First-principles data

formula; symmetry; system; method; result
NiAu4Ag; P4/mmm; +1.5% shear strain between [100] and [001]; DFT (r2SCAN); "mean density of states in a window of roughly ±0.2 eV centred on EF 0.444 states/eV per atom; total energy per atom referenced to zero strain 0.502 meV per atom; shear stress τ 0.691 GPa"
Mg3ZnS4; R-3m; -; WC; mean atomic volume 17 Å³ per atom
HfPtPd2; I4/mmm; -; LAK; E_f -0.8 eV/atom
Ga3BP4; P-4m2; -; DFT-LDA; mean atomic volume 18 Å³ per atom
ZrTiMoPd; F-43m; -; PET-MAD-S 1.6 (machine-learned potential); mean atomic volume 17 Å³ per atom
YNi3Ga2; Cmmm; -; DFT (r2SCAN); E_f -0.5 eV/atom
iron monoaluminide; Cmcm; -; PBEsol+DMFT; "largest local d moment surviving at long times in the paramagnet 1.309 Bohr magnetons; instantaneous d-shell moment (maximum over sites) 2.054 Bohr magnetons; effective mass enhancement 3.199"
Ta3Cr; P4/mmm; -1% (100) biaxial strain; hybrid DFT (HSE06); lowest zone-centre optic mode frequency (negative when imaginary) 83.40 cm-1
rhombohedral nickel carbide; -; +1.2% (0001) biaxial strain; hybrid DFT (HSE06); "mean density of states in a window of roughly ±0.2 eV centred on EF 0.356 states/eV per atom; total energy per atom referenced to zero strain 2.192 meV per atom; half-trace of the in-plane stress tensor (compression negative) 3.157 GPa"
Hf2CO; I4_1/amd; -; hybrid DFT (HSE06); mean density of states in a window of roughly ±0.2 eV centred on EF 0.258 states/eV per atom
BaSr3Cu4Sb4; C2/m; -; DFT (r2SCAN); mean atomic volume 27 Å³ per atom
Pd2CuIn; I4/mmm; -; DFT (r2SCAN); theoretical energy gap 0.0 eV